DD-PBE0 on HSE06 geometries run on wurtzite gallium nitride (#186), Mo(i), charge +2, spin 1, about Cs symmetry, nucleus: Mo with 6 N at 2.08 to 2.43 Å and 5 Ga at 2.31 to 2.69 Å, part of the defect and with the most spin (remark: transition-metal guests' couplings missed their lab check; the orbital term is left out, and may be large) finished: isotropic ⁹⁵Mo hyperfine coupling a = 74.7 MHz, axial ⁹⁵Mo hyperfine coupling b (A∥ = a + 2b) = -11.2 MHz